rev-vdW-DF2 predicts that the reaction CCHCHCHC* → CHCHCHC* + C* on Ru(0001) precovered with 3.9 N per nm² (1.02 nm² cell) (remark: the layer rearranges into a higher form than its reference, and a lower one may exist; the search may have missed a lower arrangement of the layer) has a TS bond distance of the cleaving C–C bond of 2.30 Å, a ν_imag of the transition state (magnitude, slab frozen) of 193 cm^-1, a Q_ads^TS (Bader, net) of -1.09 e and a zero-point energy contribution to the forward activation barrier of -0.08 eV.